Simulation summary

LaSe₂Sr (P4/mmm, tetragonal) by r2SCAN → net magnetization 0.00 μ_B/atom